| Formula | Case | Method | Remark | Result |
|---|---|---|---|---|
| perovskite-type BaTiO3/BaSnO3 superlattice with (111) interfaces | alternating 3 and 1 cation planes, zero stress, space group C2 | r2SCAN+rVV10 | not checked against measurements | mean distance between barium and its coordinating neighbours 2.844 Å; d_min of Ba bonds 2.780 Å; CN_eff(Ba) 12.0; largest deviation of Ba from its ideal lattice site 0.07 Å; mean distance between titanium and its coordinating neighbours 1.976 Å; d_min of Ti bonds 1.895 Å |
| perovskite BaZrO3 with 1 Mg for Ba in 8 formula units | stress-free, space group Amm2 | r2SCAN+rVV10 | not checked against measurements | mean distance between barium and its coordinating neighbours 2.895 Å; d_min of Ba bonds 2.689 Å; CN_eff(Ba) 10.6; largest deviation of Ba from its ideal lattice site 0.16 Å; mean distance between magnesium and its coordinating neighbours 2.142 Å; d_min of Mg bonds 2.106 Å |